W (110), bare, Mo(CO)6 adsorbed on a full inhibitor layer of ethanol (bound by EtOH → C2H5O* + ½ H2; 6.7 per nm²), in-plane cell area 1.48 nm² by rev-vdW-DF2//r2SCAN+rVV10 (remark: not checked against measurements; it binds more strongly between the inhibitors) -> energy change on adsorption of the intact molecule (negative if bound) -0.35 eV
Mo (110), bare, bis(ethylbenzene)molybdenum adsorbed on a full inhibitor layer of 3-hexyne (bound by hexyne → C6H9* + ½ H2; 3.3 per nm²), less one molecule per cell,, in-plane cell area 1.54 nm² by rev-vdW-DF2//r2SCAN+rVV10 (remark: not checked against measurements; a structure isn't fully relaxed) -> energy change on adsorption of the intact molecule (negative if bound) -0.75 eV